Computed values

Q: What does HSE give for InGa₂BAs₃P (space group Cm)?
A: The heat of formation is -0.2 eV/atom.

Task: estimate the GGA-PBEsol result for half-Heusler YNiBi (space group F4̄3m) (at 4 GPa) (remark: without LO-TO splitting).
Answer: highest Γ-point phonon frequency 200 cm⁻¹

Task: estimate the r²SCAN result for CsK₂BiO₄ (space group I4̄2m) (at 5 GPa).
Answer: ε(0) 8

Task: estimate the PET-OMat-S (machine-learned potential) result for Mg₂Pd (space group I4/mmm) (on the lattice of Ti2Pd).
Answer: min. optical phonon freq. at Γ (imag. as negative) 206.9 cm⁻¹

Task: estimate the SevenNet-l3i5 (machine-learned potential) result for VRuCoSi₃ (space group R3m) (at 6 GPa) (remark: without LO-TO splitting).
Answer: highest Γ-point phonon frequency 355 cm⁻¹

Q: What does GGA-PBEsol give for Sr2AlNbO6 (space group Fm-3m) (+1.6% uniaxial strain along [110], other dimensions held)?
A: The calculated lowest direct bandgap is 2.985 eV.

Q: What does MACE-MPA-0 (machine-learned potential) give for TaRuCo (space group P63/mmc) (+1.5% uniaxial strain along [0001]) (remark: without LO-TO splitting)?
A: The highest Γ-point phonon frequency is 234 cm⁻¹.

Task: estimate the PBEsol+D3 result for Cu₃CdZn₂O₆ (space group P3m1) (remark: doubtful).
Answer: net magnetization 0.0 Bohr magnetons per atom

Task: estimate the GGA-PBEsol result for Sc₃GeO (space group Pm3̄m) (on the lattice of Sc3SnO).
Answer: N(E) within ~0.2 eV of EF 0.990 states/eV per atom, direction-averaged ωp 4.370 eV and product of resistivity and electron mean free path, averaged over directions 9.258 10⁻¹⁶ Ω m²

Task: estimate the r2SCAN+rVV10 result for Sr₂CoZnO₂Se₂ (space group P3m1) (-0.5% uniaxial strain along [11-20]) (remark: not the ground state).
Answer: volume per atom 20 A^3/atom

Q: What does GGA-PBEsol give for Ca2AuO2I (space group R-3m)?
A: The me* is 0.54 mₑ.

Q: What does GGA-PBEsol give for NaNbN2 (space group R-3m)?
A: The calculated VBM–CBM gap is 1.0 eV.

Q: What does HSE give for CsCl-type RhIn (space group Pm-3m) (-3% biaxial strain in the (001) plane)?
A: The min. optical phonon freq. at Γ (imag. as negative) is 170.2 cm⁻¹.

Task: estimate the r2SCAN+rVV10 result for HgSnSe (space group Cmme) (+2% biaxial strain in the (001) plane).
Answer: min. optical phonon freq. at Γ (imag. as negative) -66.31 cm⁻¹

Task: estimate the GGA-PBEsol result for NbAu₂ (space group Immm) (remark: without LO-TO splitting).
Answer: highest Γ-point phonon frequency 176 cm⁻¹

Q: What does r²SCAN give for Mg₂Pt (space group C2/c)?
A: The resistivity ρ at 300 K is 10 μΩ·cm.